zircon-type CrO4Y by r2SCAN+U → energy released on reaction with ice 0.07 eV per molecule
Ba3Ir2O9 (space group R-3m), gap: own, wavelength: 248, period: 100, width: 30, height: 150 by r2SCAN, with independent particles → index of refraction of the film at 248 nm 2.32, k (film, λ = 248 nm) 0.90
CaLaFeTaO6 (space group Pc) by Boltzmann equation in r2SCAN+U → relative contribution of phonon coherences to the lattice thermal conductivity at 300 K (BTE, r2SCAN+U) 17.72 %, average frequency-normalised phonon broadening at 300 K from r2SCAN+U Boltzmann transport calculations 3.05 %
B2Nb2Ta(201) surface (space group P4/mbm) by r²SCAN → surface energy σ 3.1 J/m2
Li4Fe2Si3O10 (space group C2/c) by r2SCAN+U (remark: without LO-TO splitting) → highest optical phonon frequency at Γ 1063 cm-1
GeInSe3 (space group P-31m) by r²SCAN → crystal density 5.24 g/cm³, energy above the convex hull of competing phases -31 meV/atom, E_coh 3.29 eV atom⁻¹
CoLa4Sn(60-1) surface (space group C2/m), no spin by GGA-PBEsol (remark: perhaps lowered by a distortion) → surface energy σ 0.8 J/m2
Zr8C3N4 (space group C2/m) by r²SCAN → electron-phonon resistivity at 300 K 23 μΩ cm
Rb2Sb3Te6(010) surface (space group C2/m) by r2SCAN+rVV10 → surface energy σ 0.4 J/m2
oP10-B4Cr by r²SCAN → ⟨ε2^inter⟩ (λ = 800–2500 nm) 19.9, volume-normalized absorption cross-section of a small spherical particle in water, averaged over λ = 700–1350 nm 4.0 μm² per μm³, volume-normalized absorption cross-section of a small spherical particle in water, averaged over λ = 400–700 nm 8.6 μm² per μm³
As4Cd2GeSi (space group I-4) by r2SCAN+rVV10 → atomic volume 24 Å³/atom
Mg3Se2Te (space group Cmc21), temperature: 300, mass of: Te, mass: 79.0 by Boltzmann equation in r2SCAN, with Te's mass set to 79 → orientation-averaged phonon thermal conductivity at 300 K from the Boltzmann transport equation using r²SCAN and a modified mass for one element 14.67 W/(m K), phonon thermal conductivity κph in the highest-κ direction at 300 K, from the Boltzmann equation with r2SCAN and a modified mass for one element 15.96 W/(m K), minimum over directions of the lattice thermal conductivity κl at 300 K from r2SCAN Boltzmann transport with mass substitution on one element 13.46 W/(m K), κ_lat anisotropy ratio (max/min) at 300 K from the r2SCAN phonon BTE with mass substitution on a single element 1.19, κ_lat (avg., isotopically pure, 300 K, r2SCAN-BTE, mass of one element modified) 15.54 W/(m K), r²SCAN BTE mode-averaged phonon linewidth normalized by frequency at 300 K with mass substitution on one element 0.80 %
Ti3TaN (space group Pm) by r²SCAN → net spin moment 0.0 μB per atom
N6Ta5(0001) surface (space group P63/mcm) by r²SCAN → work function Φ 3.8 eV
BCa3N3 (space group P4/mmm) by r²SCAN → maximum directional lattice thermal conductivity at 300 K from the Boltzmann transport equation with r2SCAN 13.23 W/(m K)
Br4Ca(010) surface (space group P-1) by r²SCAN → surface energy σ 0.1 J/m2
Ag2O4SiZn (space group Pc) by r²SCAN → computed minimum direct band gap 1.14 eV
BeCdPb2As4 (space group I-42m) by r2SCAN+rVV10 → phonon mean free path at which the normalized cumulative κL reaches 0.5 (BTE with r2SCAN, T = 300 K) 175.8 nm, four-phonon scattering fraction for heat-carrying modes at 300 K from the Boltzmann transport equation with r2SCAN 15.8 %, relative increase in κph at T = 300 K with all elements monoisotopic (r²SCAN including dispersion forces) 0.9 %
TiGeO4 (space group P-421m), temperature: 300 by r²SCAN → phonon thermal conductivity along the c axis at 300 K from r2SCAN Boltzmann transport calculations 7.84 W/(m K)
AsTe3Y4 (space group Cmmm) by r2SCAN+rVV10 → crystal density 6.05 g/cm³, energy above the convex hull of competing phases 18 meV/atom, E_coh 5.16 eV atom⁻¹, D(EF) 0.42 per eV per atom
Al2CaO4 (space group P21/m), temperature: 300 by Boltzmann equation in PET-MAD, on a structure that the potential relaxed and DFT didn't → direction-averaged lattice thermal conductivity at 300 K from the phonon BTE with a machine-learning interatomic potential 14.01 W/(m K), MLIP-BTE lattice thermal conductivity κL in the best-conducting direction at 300 K 19.06 W/(m K), lattice contribution to the thermal conductivity at 300 K, minimized over direction (Boltzmann equation, ML interatomic potential) 9.26 W/(m K), ratio of maximum to minimum directional lattice thermal conductivity at 300 K from the Boltzmann transport equation with a machine learning interatomic potential 2.06, average isotopically pure lattice thermal conductivity at 300 K (BTE, machine-learning potential) 14.12 W/(m K), mean relative phonon linewidth at 300 K (BTE, machine-learning potential) 1.22 %
Mn3O6W (space group R-3) by harmonic phonons in HSE06 (as a correction to r2SCAN's, with PBEsol+U's Born charges) → average phonon frequency (HSE06) 322 cm-1, HSE06 zero-point energy 59.8 meV/atom, wavenumber of the softest cell-doubling phonon with the HSE06 hybrid functional (negative when imaginary) 31 cm-1, highest phonon wavenumber from the HSE06 hybrid functional 832 cm-1, one-dimensional root-mean-square displacement of oxygen at 0 K (HSE06) 0.0591 Å, HSE06 mean force constant of O 200 N/m
F6Ni2Sr(10-11) surface (space group P-31m) by r²SCAN → surface energy σ 0.6 J/m2
GaLa3Se6(110) surface (space group Cmc21) by r2SCAN+rVV10 → surface energy σ 0.6 J/m2
CaCu2SSiTe3 (space group Cm) by r2SCAN+rVV10 → net spin moment 0.0 μB per atom
CdO4Zn3 (space group P3m1) by r²SCAN → bulk modulus K 134 GPa
O7Si2Ti2 (space group C2/m) by hybrid HSE06, quasi-harmonic to first order → HSE06 average coefficient of linear thermal expansion between 300 and 1000 K 4.4 ppm/K, average linear thermal expansion coefficient at 300 K (HSE06) 3.2 ppm/K, mode-averaged Gruneisen parameter ⟨γ⟩ from HSE06 at T = 300 K 0.62, thermal pressure coefficient γV at 300 K calculated with HSE06 1.53 MPa/K
Lu2O6W (space group P2/c) by r2SCAN with the gap of HSE06, with independent particles → highest principal refractive index n_max (633 nm) 2.24
monoclinic Ga2S3 by r2SCAN+rVV10 → crystal density 3.65 g/cm³, energy above the convex hull of competing phases -36 meV/atom, E_coh 3.87 eV atom⁻¹ [expt.: density 3.74 g/cm³ (α, monoclinic), cohesive energy 3.92 eV per atom (heats of formation)]
AuMgY (space group P-62m) by r²SCAN → rigidity modulus 25 GPa, modulus of elasticity in tension 68 GPa
MgSn2O5 (space group Cmcm) by Boltzmann equation in r2SCAN → off-diagonal share of the lattice thermal conductivity at 300 K from r2SCAN Boltzmann transport 3.11 %, ratio of maximum to minimum directional lattice thermal conductivity at 300 K from the Boltzmann transport equation with the r2SCAN functional 1.15, κ_lat along the lowest-conductivity axis (T = 300 K, BTE, r²SCAN) 10.28 W/(m K), mean relative phonon linewidth at 300 K (BTE, r2SCAN) 2.28 %, mean κ_lat at T = 300 K obtained by solving the phonon Boltzmann equation with r2SCAN force constants 11.18 W/(m K), direction-averaged κL (r2SCAN, 300 K, 20 nm grains) 3.37 W/(m K)
skutterudite Ir2Sn3Te3(0001) surface by r²SCAN → surface energy σ 0.9 J/m2